We ran GGA-PBEsol on MgCdZn2S4 in Amm2 and found that its bulk elastic modulus is 68 GPa.